Within PBEsol, rhombohedral ordered Sn₀.₇₅Si₀.₂₅O₂ in R-3, No. 148 ((0001) in-plane biaxial strain of +0.8%) is found to have a hole mass (harmonic mean over directions) of 2.130 m_e, an energy relative to the unstrained cell of 1.890 meV/atom and a mean in-plane stress, positive in tension of 4.076 GPa.

Within r2SCAN, rhombohedral In₂Sb₂S₃Se₃ in R3m, No. 160 (under 1 GPa) is found to have a hole mass (harmonic mean over directions) of 0.601 m_e.

Within rev-vdW-DF2, AlB2N3 in C2/m (remark: doubtful) is found to have a hole mass (harmonic mean over directions) of 1.029 m_e.

monoclinic MgCd₂ZnO₄ in Pm, No. 6 was studied in PBE+D4, where its hole mass (harmonic mean over directions) equals 0.385 m_e.

Within r2SCAN+rVV10, monoclinic SnSi₂Ge₃ in Cc, No. 9 ((001) in-plane biaxial strain of +1.5%) is found to have a hole mass (harmonic mean over directions) of 0.109 m_e.

trigonal HfSi₃C₄ in P3m1, No. 156 was studied in PBEsol, where its hole mass (harmonic mean over directions) equals 0.377 m_e.

rhombohedral ordered Hg₀.₂Zn₀.₈S in R3m, No. 160 was studied in PBE, where its hole mass (harmonic mean over directions) equals 0.467 m_e.

ScInN2 in C2/m was studied in PBE (remark: doubtful: the differences between the cells may be largely numerical noise or rounding), where its hole mass (harmonic mean over directions) equals 0.541 m_e.

rhombohedral YScN₂ in R-3m, No. 166 was studied in SCAN, where its hole mass (harmonic mean over directions) equals 0.368 m_e.

InGa3Se3S in P3m1 was studied in MS2, where its hole mass (harmonic mean over directions) equals 0.344 m_e.

Within r2SCAN+rVV10, tetragonal Ba₂ZrTiO₆ in P4/mmm, No. 123 (under uniaxial strain of +3% in the [001] direction) (remark: doubtful) is found to have a hole mass (harmonic mean over directions) of 1.296 m_e.

Sr2HfPbO6 in P4/mmm was studied in PBEsol (remark: doubtful), where its hole mass (harmonic mean over directions) equals 0.632 m_e.

Within PBEsol, monoclinic Ta₃NbN₄O₄ in Cm, No. 8 ((100) in-plane biaxial strain of -3%) (remark: doubtful) is found to have a hole mass (harmonic mean over directions) of 1.139 m_e.

A sheet of As4Se3S3 (+2% uniaxial strain along a shortest lattice vector, other dimensions held) was studied in PBE (remark: doubtful), where its hole mass (harmonic mean over directions) equals 1.382 m_e.

LaBiAl2O6 in I-42m (-1% uniaxial strain along [001]) was studied in LAK (remark: doubtful), where its hole mass (harmonic mean over directions) equals 1.473 m_e.

Within LDA, rhombohedral MgCdZn₃O₅ in R3m, No. 160 is found to have a hole mass (harmonic mean over directions) of 0.463 m_e.